| compound | space group | functional | E_form [eV/atom] |
|---|---|---|---|
| BaS4W | I4_1/a | r2SCAN | -1.2 |
| B4GaMg4N | P-3m1 | r2SCAN | -0.2 |
| Co3Ni | P6_3/mmc | r2SCAN | 0.0 |
| MoO5Zr | P4/nmm | rev-vdW-DF2 | -2.6 |
| In3Na2ScTe6 | I4/mcm | r2SCAN+rVV10 | -0.8 |
| Pb3NiNb3SbO13 | Cc | r2SCAN | -2.1 |
| Ni2Te2W | Pnma | r2SCAN | -0.1 |
| Ag2HgSiTe4 | I-42m | r2SCAN+rVV10 | -0.1 |
| Cd2GeP4Si | I-4 | r2SCAN | -0.2 |
| bcc tantalum | - | r2SCAN | 0.0 |
| Bi4In4Sn | I4/m | r2SCAN+rVV10 | 0.1 |
| CuTe3TlZr | Cmcm | r2SCAN | -0.7 |